DFT results

* C diffusion in the Σ9 symmetric tilt grain boundary of fcc Ir with (221) boundary plane and [1-10] tilt axis: RPBE (remark: the same calculation in r2SCAN missed its lab check) segregation energy from its most stable site in bulk Ir (negative if bound) -1.51 eV